According to ωB97M-V//r²SCAN+rVV10, the etch step *AlF3 + *O + HF(g) + HF(g) → *AlF3-F + *O-H + HF(g), where F is shared with Al (HF splitting its H-F bond over AlF3 and O, with a second HF as the proton's relay) on fluorinated α-Al2O3(1-102), with 8.2 terminal F and 8.2 bridging F per nm² (1.22 nm² cell) (remark: not checked against measurements; the surface is metastable, as it has a lower form) has a reaction energy (from the separated reactants to the separated products) of -1.43 eV.

At the r2SCAN meta-GGA level, an O atom (bonded to 3 Ga; 3.16 Å from the defect) at an O vacancy holding one H (charge -1; as H on metal; the missing O was bonded to 3 Ga; nearest metals Ga at 1.8 Å, Ga at 1.8 Å, Ga at 2.6 Å, Ga at 3.4 Å and Ga at 3.5 Å) in non-crystalline In-Ga oxide of metal composition In:Ga = 1:5 (remark: such values missed their lab check; a learned potential made the glass; metals trap two of the electrons, and in HSE06 such forms are almost never as stable as charge +1; includes a lasting rearrangement of the glass) shows a quadrupole coupling C_Q of ¹⁷O of 5.21 MHz and a field-gradient asymmetry η of 0.34.